Computed values

Task: estimate the rev-vdW-DF2 result for an ordered monolayer of the carboxylic acid C13H10O2 (R-COOH → RCOO* + H*, R = biphenyl-4-yl, H* on a surface anion) on uncovered (110) surface of TiO2 with the rutile structure (2.61 molecules/nm², 1 per cell) (remark: this kind of calculation missed its lab check; sensitive to the slab's thickness; such tilts were far too large).
Answer: angle between the chain axis and the surface normal 55 °

Task: estimate the LAK on r²SCAN geometries result for an O atom (bonded to 1 In and 2 Ga; 2.86 Å from the defect) at an O vacancy (charge +2; the missing O was bonded to 2 In and 2 Ga; nearest metals Ga at 2.2 Å, In at 2.4 Å, In at 2.5 Å, Ga at 3.0 Å and Ga at 3.3 Å) in amorphous InGaZnO_x (In/Ga/Zn molar ratio 2/3/1) (remark: such values missed their lab check; a learned potential made the glass).
Answer: ¹⁷O quadrupolar coupling constant C_Q 5.30 MHz

Task: estimate the DD-PBE0 result for interstitial O in amorphous In-Ga-O with an In/Ga atomic ratio of 2/1 (site hosting a peroxide anion at net defect charge 0, cation–O distances 1.92 Å (Ga) and 2.18 Å (In) for one atom, 2.15 and 2.26 Å (both In) for the other, electron chemical potential at the CBM, ½O2 reference state) (remark: a learned potential made the glass; not checked against measurements, and a related check on crystals missed; a single hole may be bound too weakly; one site in one model).
Answer: formation energy in charge state -1 0.22 eV

Task: estimate the DFT (r2SCAN) result for a Ga atom (with a share of the trapped electrons; neighbours O at 1.88, 1.93 and 1.95 Å; nearest metal Zn at 2.42 Å; 2.78 Å from the defect) at interstitial H (charge -1; as a hydroxyl; nearest metals Ga at 2.4 Å, Ga at 2.6 Å, Ga at 2.8 Å, Ga at 2.9 Å and Ga at 3.1 Å) in amorphous Ga-Zn mixed oxide with a molar Ga-to-Zn ratio of 2:1 (remark: a learned potential made the glass; metals trap two of the electrons).
Answer: change in atomic-sphere s occupancy Δn_s (same atom, with the defect minus without) 0.14

Task: estimate the RPBE result for Cu (Si site) at the Si-term. CoSi2(111)/Si-term. 3C-SiC(111) coincidence interface (one solute per 1.10 nm² of interface, lattice-matched at 9:13 surface cells with a 13.9° twist, mismatch strain of 1.5% and 1.5% taken up by SiC) (remark: not checked against measurements; an idealized interface, with no sites tried inside the SiC).
Answer: solute segregation energy to the energetically preferred site from a substitutional site in bulk CoSi2 (negative if bound) -0.36 eV

Task: estimate the RPBE on rescaled r²SCAN geometries result for the Mn–Mn solute pair (both atoms on Cu lattice sites) in CuAl2 (space group I4/mcm) (θ phase, supercell of 96 sites, pair separation 4.84 Å versus 4.79 Å between the ideal lattice sites, 1 common host neighbour, antiferromagnetic alignment) (remark: not checked against measurements; the functionals find different magnetic states).
Answer: binding energy (positive for attraction) -0.022 eV

Q: What does optB88-vdW//rev-vdW-DF2 give for RuCp2 adsorbed on Ru(0001) precovered with 3.8 CO per nm² (1.59 nm² cell) (remark: the same calculation in rev-vdW-DF2 missed its lab check on clean surfaces)?
A: The adsorption energy E_ads (negative = bound) is -1.45 eV and the change in adsorption energy relative to the clean surface (positive = weaker binding) is -0.38 eV.

Task: estimate the DFT-PBEsol result for NbC (space group Fm-3m) (under uniaxial tension along [111], all other stress components relaxed) (remark: the same calculation in r2SCAN missed its lab check; in r2SCAN an instability sets in before the peak).
Answer: ideal tensile strength σ_ideal at the first Cauchy stress maximum 78.6 GPa

Task: estimate the DFT (r2SCAN) result for cleavage along the (111) plane of GaAs (space group F-43m) (stepped cleavage, 8.02 × 8.02 Å surface cell, γ = 60°) (remark: not checked against measurements; may depend on the slab's thickness).
Answer: relaxed W_sep (two-surface total, lowest-energy r2SCAN geometry found) 1.806 J/m2

Task: estimate the DFT-PBEsol result for the point defect He_i in theta-Al2O3 (in the lowest-energy configuration along its migration path) (remark: not checked against measurements).
Answer: algebraically smallest eigenvalue of P_ij, the elastic dipole tensor, in the 0 charge state (positive if the crystal expands) 2.4 eV, second-largest principal component of the elastic dipole tensor for charge state 0 (positive if the defect expands the lattice) 5.0 eV and elastic dipole tensor, max. principal value (q = 0, > 0 for expansion) 7.7 eV

Task: estimate the DFT (r2SCAN) result for La solute atom at the Σ9 (221) symmetric tilt grain boundary about the [1-10] axis in body-centred cubic Mo (A = 0.89 nm² per solute) (remark: not checked against measurements).
Answer: segregation energy to the free surface, referenced to a substitutional solute in bulk Mo, without solute migration to another surface site after cleavage (negative favours segregation) -4.79 eV

Task: estimate the r²SCAN on HSE06 geometries result for Sc on Hf's site next to Si on Hf's site in HfZrO4 (space group Pc) (polar orthorhombic phase, Hf and Zr in alternate (001) planes, charge 0, spin 1/2, about C1 symmetry, nucleus: Hf with 7 O at 2.10 to 2.23 Å, 3.63 Å from the atom with the most spin) (remark: a lower, rearranged state exists).
Answer: site spin magnetisation (Voronoi-cell integration) -0.001 electrons

Task: estimate the r²SCAN on HSE06 geometries result for the (O_P–Vac_Ga) defect complex in 3C-GaP (charge 0, spin 1, about C3v symmetry, nucleus: P with 4 Ga at 2.36 to 2.37 Å, 3.91 Å from the atom with the most spin, mean of 3 alike).
Answer: site spin magnetisation (Voronoi-cell integration) 0.034 electrons

Task: estimate the PBEsol on rescaled r²SCAN geometries result for the point defect P_i in TiSi2 (space group Cmcm) (host Si forced off its site and replaced there by P, exposed to 1 bar PH3 + 1 bar H2, compound formation suppressed) (remark: not checked against measurements; the lowest interstitial has a host atom off its site, which may take a high barrier to reach; in the undisturbed crystal it would dissolve less, bind to vacancies more strongly and perhaps move faster).
Answer: log10 of the phosphorus solubility (atoms per host atom) at 100 °C -56.0, log10 of the phosphorus solubility (atoms per host atom) at 400 °C -30.6 and log10 of the phosphorus solubility (atoms per host atom) at 800 °C -18.6

Q: What does HSE06-D3(BJ)//r²SCAN+rVV10 give for the etch step (*Ge)GeCl3 + Br(g) → *Ge• + GeBrCl3(g) (Br• breaking the last Ge-Ge back bond; once the site has reacted with 2 Cl2) on Ge(100)-(2×1) passivated with one Cl per dimer atom (two per dimer) (1.28 nm^2 surface supercell) (remark: not checked against measurements; includes the strain of a crowded layer)?
A: The desorption energy of the gaseous reaction product is 0.43 eV.

Task: estimate the hybrid DFT (HSE06) result for Ge-substituted Hf0.75Zr0.25O2 with the tetragonal P42/nmc structure and an Ge cation fraction of 3.12% (no applied stress, one SQS realization with cell contents Hf23Zr8GeO64) (remark: the same calculation in r2SCAN+rVV10 missed its lab check; functionals disagree widely).
Answer: mean static relative permittivity at constant strain 65.2, smallest principal component of the clamped static dielectric tensor 18.4, intermediate principal low-frequency dielectric constant at constant strain, ionic plus electronic 85.8 and largest principal static relative permittivity ε^S 91.5

Task: estimate the HSE06 ΔSCF result for a Ga atom (bonded to 3 N at 1.91 to 1.93 Å and 1 O at 1.99 Å; 3.9 Å from the defect's centre; 0.9 Å into the GaN from the interface at the Ga face (0001) of GaN) at an O vacancy with added H (charge +3; 2.7 Å into the amorphous Al2O3 from the interface at the Ga face (0001) of GaN) in a stack of Al2O3 on GaN(0001) (remark: atoms' shifts narrowly missed their lab check; one small model of the interface; the glass has partly ordered; includes a wider rearrangement of the stack; atoms move off their sites; the passivant doesn't stay bonded at the defect).
Answer: ΔE_B(Ga 2p) with respect to the mean E_B inside the GaN without the defect 1.27 eV

Task: estimate the rev-vdW-DF2 result for the reaction Hf(N(CH3)2)2Cp(NH)* → Hf(N(CH3)2)2CpN* + H* on Hf/N-terminated HfN(100).
Answer: d(N–H) at the transition state for the bond being cleaved 1.43 Å, transition-state imaginary-mode wavenumber with immobile slab atoms, sign dropped 1364 cm-1, Bader charge on the adsorbate in the transition state (net) -0.97 e and ΔE_ZPE‡ for the forward reaction -0.13 eV

Q: What does r²SCAN with HSE06 band edges + a polaron self-interaction correction give for Sn on Se's site in MgZn7Se8 (space group F-43m) (an ordered alloy, on the 16e site with 4 Zn neighbours at a mean 2.47 Å, in the growth that favours it most, with chemical potentials relative to the elements of 0 eV for Sn and -1.7 eV for Se) (remark: not checked against measurements)?
A: The defect formation energy at the valence band maximum (q = -1) is 4.04 eV.

Q: What does HSE06 on r²SCAN+rVV10 geometries give for Al-P co-doped m-HfO2 (P21/c), 9.38 cat% Al and 9.38 cat% P (no applied stress, one SQS realization with cell contents Hf26Al3P3O64) (remark: not checked against measurements)?
A: The calculated E_gap (counting any defect levels) is 5.6 eV.

Q: What does DFT (r2SCAN) give for Nb-doped MgZnO2 (Pmc2₁), 12.5% Nb_Mg, 2.6×10²¹ cm⁻³ (ordered alloy, periodic dopants in charge state q = 0, undoped lattice parameters from r2SCAN, w/o SOC) (remark: not checked against measurements)?
A: The mean energy of the minority-spin Nb d level in the conduction band relative to the VBM is 5.93 eV, the minority-spin Nb d resonant band minimum in the conduction band relative to the VBM is 5.42 eV, the maximum energy of the minority-spin Nb d level within the conduction band above the VBM is 7.38 eV, the occupancy of the minority-spin Nb d level in the conduction band is 0.0 % and the percentage of the minority-spin Nb d level in the conduction band residing on the Nb atom is 59 %.

Q: What does HSE06-D3(BJ)//r²SCAN+rVV10 give for the etch step (*Si)3Si• + CF3I(g) → (*Si)3SiI + CF3(g) (the dangling bond taking I from CF3I) on slab of Si(111) whose top-layer atoms are each capped with one H (supercell cross-section 1.15 nm²) (remark: for a side route, as the step probably has no barrier; its k-points omit Γ, so the gap may be too wide)?
A: The calculated transition-state bandgap of the thin slab with surface states is 1.03 eV.

Q: What does hybrid DFT (HSE06) give for an O vacancy holding one H (charge 0; as H on metal; the missing O was bonded to 1 Ga and 3 Zn; nearest metals Zn at 1.8 Å, Zn at 2.0 Å, Ga at 2.2 Å, Zn at 2.5 Å and Zn at 3.2 Å) in amorphous InGaZnO_x (In/Ga/Zn molar ratio 1/3/6) (remark: not checked against measurements; a learned potential made the glass)?
A: The relative energy referenced to the average of the two adjacent charge states (if positive, not stable at any Fermi level) is 1.03 eV.

Task: estimate the RPBE//rev-vdW-DF2 result for the CH2CCH* → CH2CC* + H* step on a η2-CuAl(001) slab with Al/Cu termination, Miller indices referred to axes b < c < a.
Answer: transition-state energy relative to the adsorbed reactant 1.32 eV

Task: estimate the G0W0@ωB97X-D3(BJ)//ωB97X-D3(BJ) result for gaseous GeH2(NH2) (name: amidodihydridogermanium) (remark: not checked against measurements).
Answer: BE of occupied level 1 (levels counted from the highest, degeneracies grouped) 7.9 eV, BE of occupied level 2 (levels counted from the highest, degeneracies grouped) 10.3 eV, BE of occupied level 3 (levels counted from the highest, degeneracies grouped) 11.3 eV, BE of occupied level 4 (levels counted from the highest, degeneracies grouped) 12.0 eV, BE of occupied level 5 (levels counted from the highest, degeneracies grouped) 12.4 eV and BE of occupied level 6 (levels counted from the highest, degeneracies grouped) 13.1 eV

Q: What does DD-r²SCAN give for the (Al_Sn–Al_Sn) defect complex in rutile SnO2 (lowest-energy configuration for each charge state) (remark: the supercell may bias an open shell's anisotropy; not checked against measurements)?
A: The algebraically smallest eigenvalue of P_ij, the elastic dipole tensor, in the 0 charge state (positive if the crystal expands) is -25.0 eV, the second-largest principal component of the elastic dipole tensor for charge state 0 (positive if the defect expands the lattice) is -16.1 eV and the elastic dipole tensor, max. principal value (q = 0, > 0 for expansion) is -15.8 eV.

Task: estimate the optB86b-vdW on r²SCAN geometries result for Ag hopping between interstitial positions in HfB2 (space group P6/mmm) (remark: not checked against measurements; may not be converged with the cell's size; a lower path may be missing).
Answer: highest saddle-point energy along the Ag diffusion path relative to bulk Ag 14.36 eV

Task: estimate the PBEsol ΔSCF on r²SCAN+rVV10 geometries result for an N atom (in N2, which has no bond to the surface; bonded to N; one of 2 alike) of reacted N2O (split into N2 (with no bond to the surface) and O (on Al)) on bare Al(111) (coverage 0.91 per nm²) (remark: its lab check passed, but had no case like this; other products may be lower; a charge-transfer final state, so the main line may lie higher).
Answer: E_B(N 1s) (E_F = 0, calibrated to one experimental line) 400.49 eV

Task: estimate the harmonic transition-state theory on rev-vdW-DF2 result for the reaction SiClI2* → SiClI* + I* on Co/Si-terminated CoSi2(110) (remark: this method missed its lab check on barriers; the saddle has no imaginary mode on a rigid slab).
Answer: lg(k_fwd/s⁻¹) at 200 °C 11.2, lg(k_fwd/s⁻¹) at 300 °C 11.4, lg(k_fwd/s⁻¹) at 400 °C 11.5 and log10 of the backward rate constant in site⁻¹ s⁻¹ at 300 °C and unit coverages 9.2

Q: What does RPBE//rev-vdW-DF2 give for the reaction Mo(N(CH3)2)4* → Mo(CH3NCH2)(N(CH3)2)3* + H* on Si-terminated tetragonal MoSi2(112) precovered with 4.8 H per nm² (cell cross-section 1.65 nm^2) (remark: the surface itself rearranges)?
A: The transition-state energy relative to the adsorbed reactant is 1.13 eV.

Task: estimate the RPBE on r²SCAN geometries result for one impact of a neutral 25 eV Ar atom on rearranged form of amorphous SiO2 with F (incident along the normal, aimed at a point 0.1 Å from the highest atom, which is F, on a line that passes 0.10 Å from F 0.8 Å above the top and 1.02 Å from Si 0.4 Å below the top, slab at 0 K) (remark: not checked against measurements; a longer run might end differently; the slab is thin for this impact; one trajectory, not a mean; a learned potential made the glass).
Answer: post-impact energy of the relaxed slab and all species leaving it, kinetic energy excluded, with respect to the original slab and the isolated projectile 4.61 eV

Q: What does r²SCAN-D4/SMD//B3LYP-D4 give for Si–Si bond oxidation in SiH2(SiH3)-SiH3 (Si cluster model) by aqueous HO2⁻ (alternative path (not the lowest found) via multi-step oxidation, 2 extra explicit waters, 1 M etchant) (remark: this method missed its lab check)?
A: The Gibbs free energy barrier at 25 °C (largest rise from the reactants or any preceding minimum) is 30.0 kJ mol⁻¹.